DFT (PBE) gives AgIr (P4/mmm) (remark: doubtful: it includes the strain energy of another functional's geometry) an energy of mixing from Ir and Ag in the Fm-3m structure of 577.0 meV/atom.
PET-OMAD-S (machine-learned potential) predicts that AgCu2Sn (Pmn21) has a formation energy of 0.0 eV/atom.